Simulation summary

Q: What does DFT-PBEsol give for B2 LiPd (r2SCAN-relaxed structure)?
A: The ballistic conductance per area (across the (001) plane) is 0.770 ×10¹⁵ S/m², the ballistic conductance per area (across the (110) plane) is 0.804 ×10¹⁵ S/m² and the ballistic conductance per area (across the (111) plane) is 0.849 ×10¹⁵ S/m².

Task: estimate the PBEsol at r2SCAN's lattice result for the boron–vacancy pair (B_Si–V_Si) in elemental silicon (charge 0, Cs symmetry, local vibrational mode: the highest of 2).
Answer: harmonic wavenumber (64-site cell, one k-point) 689 cm-1

Q: What does DFT-HSE06 give for a silicon dopant on a nitrogen site (Si_N) in aluminium nitride (charge +1, spin 1, about Cs symmetry, nucleus: N with 4 Al at 1.87 to 1.91 Å, 3.14 Å from the atom with the most spin, mean of 2 alike)?
A: The net p spin on the atom (in its PAW sphere) is 0.051 electrons.

Task: estimate the DD-PBE0 on HSE06 geometries result for the hydrogen-oxygen pair (H_i–O_i) in quartz (silicon dioxide) (P3_221) (charge 0, spin 1/2, about C1 symmetry, nucleus: O with 2 Si at 1.60 to 1.61 Å, 2.32 Å from the atom with the most spin).
Answer: isotropic ¹⁷O hyperfine coupling a -32.7 MHz, axial ¹⁷O hyperfine coupling b (A∥ = a + 2b) -9.83 MHz, quadrupole coupling eQVzz/h of ¹⁷O -5.81 MHz and net spin on the atom (in its Voronoi cell) 0.051 electrons

Q: What does a collision-limit estimate on PBE0-D3(BJ) give for the gas-phase reaction TaF5(NCMe) → TaF5 + MeCN (NCMe: acetonitrile) (remark: not checked against measurements)?
A: The log10 of an upper bound on the high-pressure rate constant in s⁻¹ (200 °C) is 8.1, the log10 of an upper bound on the high-pressure rate constant in s⁻¹ (300 °C) is 9.7 and the log10 of an upper bound on the high-pressure rate constant in s⁻¹ (400 °C) is 10.9.

Task: estimate the PBEsol ΔSCF on r2SCAN+rVV10 geometries result for a C atom (bonded to 3 H and Si; one of 3 alike) of intact adsorbed SiHMe3 on clean NiAl(110) surface (1.08 nm⁻² coverage) (remark: its lab check passed, but had no case like this; the hole is probably overscreened in this small cell).
Answer: core-level C 1s binding energy (from the Fermi level, calibrated to one measured line) 284.45 eV

Q: What does rev-vdW-DF2//r2SCAN+rVV10 give for the etch step (*N)2SiF2 + HF(g) + H2O(g) → (*N)SiF3 + *NH + H2O(g) (HF breaking the Si-N back bond, with H2O as the proton's relay; once the site has reacted with 1 HF) on non-crystalline Si3N4 with areal densities of 4.3 fluorine atoms/nm² and 4.3 NH groups/nm² (Si site with initial bond lengths Si-F 1.58, 1.58 Å and Si-N 1.72, 1.74 Å, breaking the 1.72 Å bond, 1.16 nm² cell) (remark: not checked against measurements; a better way to the gas may need less; its edge-sharing tetrahedra may be unusually reactive; one patch of a glass that a learned potential made; one site of one small amorphous model; the surface is metastable, as it has a lower form)?
A: The desorption energy of the gaseous product is 0.46 eV.

Q: What does DFT-r2SCAN give for a vacancy of Hf next to interstitial H in HfZrO4 (Pc) (polar orthorhombic phase, Hf and Zr in alternate (001) planes, charge -1) (remark: such values missed their lab check)?
A: The initial-state O 1s binding-energy shift from the perfect crystal (one atom 2.9 Å from the defect's centre) is -0.80 eV, the initial-state O 1s binding-energy shift from the perfect crystal (one atom 3.0 Å from the defect's centre) is -0.72 eV, the initial-state O 1s binding-energy shift from the perfect crystal (one atom 3.7 Å from the defect's centre) is -0.17 eV and the initial-state O 1s binding-energy shift from the perfect crystal (one atom 3.8 Å from the defect's centre) is -0.27 eV.

Task: estimate the PBE0-D3(BJ)//ωB97X-D3(BJ) result for the gas-phase dissociation YCl2I → YClI + Cl (remark: not checked against measurements).
Answer: bond dissociation energy at 0 K 5.26 eV

Task: estimate the HSE06+rVV10 on r2SCAN+rVV10 geometries result for one antimony atom on an unsupported 1T-PtS2 monolayer with two sulfur vacancies, one on each side, at the closest possible distance (remark: the same calculation in r2SCAN+rVV10 missed its lab check; may not be converged; the empty opening is metastable).
Answer: binding energy (at its deepest site, against the free atom, positive if bound) 4.21 eV, energy relative to the free atom (at the transition state for passing through) -2.48 eV, energy relative to an adatom on the pristine sheet (at its deepest site) -3.12 eV and energy relative to an adatom on the pristine sheet (at the transition state for passing through) -1.39 eV

Q: What does r2SCAN+rVV10 give for layered hexagonal (held flat) AlN with Ga on 66.7% of the cation sites (stress-free, one quasi-random Ga32Al16N48 cell)?
A: The effective coordination number of Ga is 3.8, the mean bond length of Ga is 1.954 Å, the effective coordination number of Al is 4.1, the mean bond length of Al is 1.929 Å, the effective coordination number of N is 3.9 and the mean bond length of N is 1.945 Å.

Q: What does CCSD(T)//ωB97X-D3(BJ) give for the gas-phase ion-pair formation e⁻ + Hmmp → CH3OCH2C(CH3)2⁺ + OH⁻ + e⁻ (parent molecule: 1-methoxy-2-methyl-2-propanol) (remark: not checked against measurements)?
A: The thermochemical threshold energy at 0 K is 9.11 eV.

Task: estimate the r2SCAN+rVV10 with PBEsol's Born charges and ε∞ result for TiO2:Al (rutile, 2 Al_Ti + 1 V_O in 8 f.u.) (lowest arrangement found, (101) film strained 50% of the way to the lattice of IrO2, space group P1, the ideal rutile cell's axes, single domain at 0 K and fixed strain) (remark: this method missed its lab check; r2SCAN+rVV10 missed a lab check of how strain shifts anatase's soft mode; undoped rutile TiO2 comes out much too soft).
Answer: polarization induced by 1 MV/cm (normal to the film, in the softer sense) 5.22 μC/cm² and energy density stored at 1 MV/cm (normal to the film, in the softer sense) 2.60 J/cm³

Task: estimate the TASK result for oxygen vacancy near the interface of (0001)-oriented Al0.25Ga0.75N with Al2O3 (depth 4.7 Å in a-Al2O3 from interface 2 with the N face (000-1) of Al0.25Ga0.75N, site with 3 Al neighbours) (remark: one site in one model; a lower structure may be missing; the same calculation in HSE06 missed its lab check).
Answer: transition level above valence band of Al0.25Ga0.75N (+2/+1) 2.37 eV

Q: What does r2SCAN+rVV10 give for Sc/Ta co-doped tetragonal Hf0.5Zr0.5O2 (P42/nmc) with 6.25% Sc and 6.25% Ta on the cation sites (fully relaxed Hf14Zr14Sc2Ta2O64 supercell, one special quasi-random structure)?
A: The effective coordination number of Sc is 6.3, the mean bond length of Sc is 2.155 Å, the effective coordination number of Hf is 6.5, the mean bond length of Hf is 2.131 Å, the effective coordination number of Zr is 6.7 and the mean bond length of Zr is 2.151 Å.

Task: estimate the rev-vdW-DF2//r2SCAN+rVV10 result for the reaction C2H2(g) → C2H2* (addition to dangling bonds; one C atom bonds to each site) at two neighbouring top atoms (bare C and bare C) on otherwise H-covered 4H-SiC(000-1) (0.98 nm² cell) (remark: not checked against measurements).
Answer: adsorption energy before reaction (negative if bound) -0.23 eV and reaction energy (from the separated reactants to the product) -4.57 eV

Q: What does DFT-PBEsol give for randomly placed interstitial O atoms in Ti (P63/mmc) (6.2 per 100 lattice sites)?
A: The root-mean-square displacement of the atoms from their lattice sites is 0.03 Å, the largest principal strain against the perfect crystal at equal volume (in any cell, uncertain by up to 2 points) is 0.2 % and the mean number of Ti neighbors of an interstitial is 6.

Q: What does HSE06-D3(BJ)//r2SCAN+rVV10 give for the reaction AlCl3* + CO(g) → AlCl3(CO)* at a top Al atom (originally bonded to 3 O) on adsorbate-free amorphous Al2O3 (periodic surface cell, 1.11 nm² in area) (remark: not checked against measurements; a state may be metastable; one patch of a glass that a learned potential made)?
A: The reaction energy of the ligand's uptake is -0.12 eV.

Q: What does ωB97M-V//ωB97X-D3(BJ) give for the gas-phase dissociation TiCl2(NEt2)⁻ → TiCl(NEt2) + Cl⁻ (remark: not checked against measurements)?
A: The dissociation energy at 0 K is 2.52 eV.

Q: What does r2SCAN+rVV10 give for one HF molecule in amorphous hydrogenated silicon carbide (a-SiC:H) containing 42 at.% hydrogen (Si40C44H60 model) (bottleneck of one cell, d(center–nearest atom) = 1.13 Å in the unperturbed host, guest–host d_min = 1.68 Å for H···H) (remark: the glass is a bond-switching model)?
A: The length of the hop over the barrier is 0.8 Å, the largest net move of an atom of the glass in the hop over the barrier is 0.4 Å, the barrier of that single hop from its shallower side (at coarser settings) is 0.00 eV and the barrier of that single hop from its deeper side (at coarser settings) is 0.07 eV.

Q: What does DFT-PBEsol give for the twin boundary on (21-34) in WC-type MoP (remark: not checked against measurements)?
A: The grain boundary energy is 1.815 J/m².

Q: What does ωB97M-V//ωB97X-D3(BJ) give for the process GeH(NH2)3(g) + e⁻ → Ge(NH2)3(g) + H⁺(g) + 2e⁻ (remark: not checked against measurements)?
A: The thermochemical threshold energy at 0 K is 16.87 eV.

Q: What does HSE06 on r2SCAN geometries give for an O atom (bonded to 4 In at 2.13 to 2.31 Å) in amorphous indium gallium oxide with an atomic In:Ga ratio of 2:1 (sample 1, generated by quenching, no defect introduced) (remark: such values missed their lab check; a learned potential made the glass)?
A: The quadrupole coupling C_Q of ¹⁷O is -2.83 MHz.

Task: estimate the rev-vdW-DF2 result for single zinc adatom on suspended monolayer TaS2 (1H polytype) without defects (at its final position after adsorption).
Answer: Bader charge of Zn 0.79 e, Hirshfeld moment of Zn 0.00 μB, net spin moment 0 μB, shortest Zn-S distance 2.31 Å and shortest Zn-Ta distance 2.87 Å